{"formula": "CrB4", "sg": "Pnnm", "case": "(001) surface, 4.2 Å film", "xc": "PBEsol+DMFT", "largest long-lived d-shell local moment in the paramagnetic state [μB]": 1.434, "largest instantaneous d-electron local moment [μB]": 2.310}
{"formula": "Mo₆WTa₂", "case": "(100)-oriented film, about 12 Å thick (on the ordered crystal's own axes)", "xc": "DFT-r2SCAN", "electron work function [eV]": 3.94}
{"formula": "Mg2CdZnSe4", "sg": "P3m1", "case": "(11-20) surface, 6.3 Å film", "xc": "DFT-PBEsol", "electron affinity (EA) [eV]": 3.64}
{"formula": "cubic Al₄TaSc", "sg": "F4̄3m", "case": "neutral missing Sc atom, 24-atom cell, from the pure elements", "xc": "DFT-HSE06", "remark": "doubtful: it includes the strain energy of another functional's geometry", "energy of formation [eV]": 3.86}